Calculations on Ba16Hf7WO32 (space group P4/mmm) with DFT (PBEsol) yield a net magnetization of 0.00 μ_B/atom. Calculations on a K substitutional on Ba (KBa) in BaTa6O16 (space group Amm2) with r2SCAN, against HSE06's band edges yield an acceptor charge transition level referenced to the VBM of 0.48 eV and a trap depth of the deepest defect level, relative to the nearest band edge of 0.48 eV. With r2SCAN meta-GGA, we obtain for Mg2Fe2Ge2N (space group C2/m) a maximum local magnetic moment of 2.55 Bohr magnetons, a magnetic polarization J of 0.00 T, a magnitude of the spin polarisation P at the Fermi energy of 0.00 % and an energy gain of the FM state over the most stable alternative spin configuration of -74 meV per magnetic atom. Calculations on TiSnO4 (space group Cmmm) with r2SCAN meta-GGA yield a theoretical density of 5.67 g/cc, a formation energy with respect to competing phases of 25 meV/atom and a cohesive energy Ec of 5.79 eV atom⁻¹. Calculations on Ge3AsP2 (space group C2/m) with HSE06 hybrid DFT yield a computed lowest direct bandgap of 1.24 eV. With a search for surface states (r2SCAN), we obtain for Ca2GeO4 (space group Pnma) a computed extension of empty surface states into the gap from the conduction band edge of 0.38 eV, a computed energy by which filled surface states extend into the bandgap of 0.12 eV and a computed energy range of the band gap covered by surface states of 0.50 eV. With r2SCAN meta-GGA, we obtain for BaPt2S3 (102) (space group P41212) (remark: may be polar) a specific surface energy of 0.86 J/m^2. With DFT (PBEsol), we obtain for Mn2FeSi (100) (space group F-43m) a specific surface energy of 3.22 J/m^2. With r2SCAN meta-GGA, we obtain for ZnBe2S3 (132) (space group Fdd2) a specific surface energy of 0.62 J/m^2. With r2SCAN+rVV10, we obtain for InPaO4 (space group I41/amd) a theoretical density of 9.21 g/cc, a formation energy with respect to competing phases of 42 meV/atom and a cohesive energy Ec of 6.51 eV atom⁻¹. Calculations on Ba2ZnSe3 (space group Pnma) with the study of doping limits (r2SCAN, against HSE06's band edges) yield an n-type dopability limit below the conduction-band minimum (CBM) of 0.37 eV, an E_pin(p-type) − E_VBM of -0.06 eV and a max(n-type doping limit below CBM, p-type doping limit above VBM) of 0.37 eV. With r2SCAN meta-GGA, we obtain for CaAl12 (space group I4/mmm) a formation energy of the most stable exchange antisite pair of 2.17 eV.